First-principles data

O vacancy close to the Si(001)/Si₄O₅N₂ interface, 4.7 Å into the amorphous Si4O5N2 from interface 1, total charge 0, reaction: among the atoms of Si-Si + HF, a step that breaks F-H and forms Si-H and Si-F by HSE06 (remark: one path at one site in one model; a more direct path may be much lower; not checked against measurements) → energy at the top of the minimum-energy path relative to the unreacted neutral site and isolated HF 0.44 eV
near-interface Ga-O bond in amorphous SiO₂/β-Ga₂O₃(2̄01), 0.0 Å into the β-Ga2O3 from interface 1, total charge 0, reaction: Ga-O + HF → Ga-F + H-O by r2SCAN (remark: one path at one site in one model; a route with other bond changes is lower; may include a change elsewhere in the stack; not checked against measurements) → energy at the top of the minimum-energy path relative to the unreacted neutral site and isolated HF 1.14 eV